Task: estimate the r2SCAN result for Zr<sub>4</sub>Ir<sub>2</sub>N (space group Fd-3m, no. 227).
Answer: γ (most stable face and termination, N-rich limit) 1.68 J/m^2 and N-rich-limit work function ϕ of the energetically favoured termination of the easiest-to-form face 2.86 eV

Task: estimate the r2SCAN0 result for Ba16Zr7VO32 (space group P4/mmm) (remark: the magnetic order is undecided).
Answer: net spin moment 0.02 μ_B/atom